First-principles data

With HSE06, we obtain for a (010)-oriented Ag<sub>2</sub>AlF<sub>5</sub> surface (#71) (14.0 Å film) a mean distance to the closest neighbouring atom of 1.940 angstrom, a vertical distance between the film's topmost and bottommost nuclei of 13.57 angstrom and a minimum atomic pair distance r<sub>min</sub> of 1.755 angstrom.